When a Zn atom (neighbours O at 1.93, 1.96, 2.00 and 2.02 Å; nearest metal Ga at 3.18 Å; 4.7 Å from the defect) at an O vacancy holding one H (charge 0; as H on metal; the missing O was bonded to 2 Ga and 1 Zn; nearest metals Zn at 1.7 Å, Ga at 2.1 Å, Ga at 2.5 Å, Ga at 3.0 Å and Ga at 3.2 Å) in amorphous Ga-Zn oxide (Ga:Zn = 2:1) is calculated with HSE06 on r2SCAN geometries (remark: not checked against measurements; a learned potential made the glass; it may ionize in a larger cell; the isotropic part lacks core polarization; this form is never the stable one in HSE06), the isotropic ⁶⁷Zn hyperfine coupling is 11.2 MHz, the principal ⁶⁷Zn hyperfine value (smallest in size) is 10.7 MHz, the principal ⁶⁷Zn hyperfine value (middle in size) is 10.9 MHz and the principal ⁶⁷Zn hyperfine value (largest in size) is 11.9 MHz.

When a Zn atom (neighbours O at 1.92, 1.99 and 2.04 Å; nearest metal Ga at 2.54 Å; 1.7 Å from the defect) at an O vacancy with one H 2.5 Å away (charge 0; as H on metal; the missing O was bonded to 1 Ga and 2 Zn; the metals nearest to the vacant site are Ga at 1.6 Å, Zn at 1.7 Å, Zn at 2.3 Å, Ga at 3.2 Å and Ga at 3.4 Å) in amorphous gallium zinc oxide with an atomic Ga:Zn ratio of 1:1 is calculated with HSE06 on r2SCAN geometries (remark: not checked against measurements; a learned potential made the glass; the isotropic part lacks core polarization; this form is never the stable one in HSE06), the isotropic ⁶⁷Zn hyperfine coupling is 367 MHz, the principal ⁶⁷Zn hyperfine value (smallest in size) is 353 MHz, the principal ⁶⁷Zn hyperfine value (middle in size) is 355 MHz and the principal ⁶⁷Zn hyperfine value (largest in size) is 393 MHz.